Calculated properties

a-SiO2 with a surface OH coverage of 4.1 per nm², reaction O-H* + Mo(C6H6)2 → O-Mo(C6H6)(C6H6·H)* at a full inhibitor layer of (dimethylamino)trimethylsilane (bound by SiMe3(NMe2) + H* → SiC3H9* + C2H7N; 2.8 per nm²), less one molecule per cell,, lateral cell area: 1.45 nm² by rev-vdW-DF2//r2SCAN+rVV10 (remark: not checked against measurements; a structure isn't fully relaxed; one patch of a glass that a learned potential made; the slab has a lower form) → TS energy relative to separated reactants 1.58 eV, ΔE‡ shift of the TS level by the inhibitor (inhibited − uninhibited, best site on each) 1.56 eV, reaction energy to the adsorbed products, relative to the separated reactants 0.16 eV
clean (0001) surface of ruthenium, reaction MoCp2H2 → C10H11Mo* + H* (by C-H scission; MoCp2H2 = bis(cyclopentadienyl)dihydridomolybdenum), lateral cell area: 1.01 nm² by RPBE//r2SCAN+rVV10 (remark: r2SCAN+rVV10 missed its lab check on barriers; crowded by its periodic images) → TS energy relative to separated reactants -0.35 eV
a-Al2O3 with a surface OH coverage of 7.2 per nm², reaction O-[C4H12NSi]* + Mo(NtBu)2(NMe2)2 → O-Mo(NtBu)2(NMe2)* + [C4H12NSi]NMe2 (Mo(NtBu)2(NMe2)2 = bis(tert-butylimido)bis(dimethylamido)molybdenum) at a full inhibitor layer of bis(dimethylamino)dimethylsilane (bound by SiMe2(NMe2)2 + H* → SiC4H12N* + C2H7N; 1.8 per nm²), less one molecule per cell,, lateral cell area: 1.11 nm² by rev-vdW-DF2//r2SCAN+rVV10 (remark: not checked against measurements; an unconfirmed saddle; one patch of a glass that a learned potential made; other bonds change too; the slab has a lower form) → TS energy relative to separated reactants 0.66 eV
amorphous Si3N4 with 4.3 NH2 and 4.3 NH per nm², reaction N-[C4H8O]* + Ru(EtCp)(dmpd) → N-Ru(EtCp)* + [C4H8O]dmpd* (Ru(EtCp)(dmpd) = (2,4-dimethylpentadienyl)(ethylcyclopentadienyl)ruthenium) at a full inhibitor layer of butanal (bound by butanal → C4H8O*; 0.9 per nm²), 1.16 nm² cell by rev-vdW-DF2//r2SCAN+rVV10 (remark: not checked against measurements; from a constrained structure, not a true saddle; its edge-sharing tetrahedra may be unusually reactive; one patch of a glass that a learned potential made; the slab has a lower form) → TS energy relative to separated reactants 5.36 eV
bare W(110), reaction MoCl5 → MoCl5* (between the inhibitors) at a full inhibitor layer of hexanethiol (bound by HexSH → C6H13S* + ½ H2; 6.1 per nm²), less one molecule per cell,, 1.48 nm² cell by r2SCAN+rVV10 (remark: not checked against measurements; the inhibitors move aside, over an unknown barrier; the reference layer relaxed to a lower form; the top may be a constrained point on the way into the layer) → TS energy relative to separated reactants -0.74 eV
clean TiN(100), reaction [C5H7O2]* + Zr(NMe2)4 → NMe2* + [C5H7O2]Zr(NMe2)3* (Zr(NMe2)4 = tetrakis(dimethylamido)zirconium) at a full inhibitor layer of acetylacetone (enol) (bound by Hacac → C5H7O2* + ½ H2; 3.4 per nm²), less one molecule per cell,, lateral cell area: 1.78 nm² by rev-vdW-DF2//r2SCAN+rVV10 (remark: not checked against measurements) → TS energy relative to separated reactants 1.15 eV, activation energy from the adsorbed state 1.63 eV
a-HfO2 with a surface OH coverage of 6.7 per nm², reaction O-H* + Hf(NEtMe)4 → O-Hf(NEtMe)3* + HNEtMe (Hf(NEtMe)4 = tetrakis(ethylmethylamido)hafnium) at a full inhibitor layer of bis(dimethylamino)dimethylsilane (bound by SiMe2(NMe2)2 + H* → SiC4H12N* + C2H7N; 1.7 per nm²), less one molecule per cell,, lateral cell area: 1.19 nm² by r2SCAN+rVV10 (remark: not checked against measurements; one patch of a glass that a learned potential made; other bonds change too) → TS energy relative to separated reactants -1.47 eV, ΔE‡ shift of the TS level by the inhibitor (inhibited − uninhibited, best site on each) 0.69 eV, reaction energy to the adsorbed products, relative to the separated reactants -1.49 eV, reaction energy to the fully separated products, referenced to the separated reactants -2.46 eV
bare Mo(110), reaction [C6H6N]* + Mo(NtBu)2(NMe2)2 → NMe2* + [C6H6N]Mo(NtBu)2(NMe2)* (Mo(NtBu)2(NMe2)2 = bis(tert-butylimido)bis(dimethylamido)molybdenum) at a full inhibitor layer of aniline (bound by aniline → C6H6N* + ½ H2; 2.6 per nm²), less one molecule per cell,, 1.54 nm² cell by rev-vdW-DF2//r2SCAN+rVV10 (remark: not checked against measurements; an unconfirmed saddle) → TS energy relative to separated reactants -0.63 eV, activation energy from the adsorbed state 0.28 eV